r2SCAN meta-GGA gives an In atom (bonded to 6 O at 2.12 to 2.47 Å) in amorphous InGaZnO<sub>4</sub> with a low mass density of 5.53 g cm⁻³ (pristine structure from quench run 6) (remark: such values missed their lab check, which had only other elements; a learned potential made the glass) a quadrupole coupling constant C_Q of ¹¹⁵In of 128 MHz and an EFG tensor asymmetry of 0.77.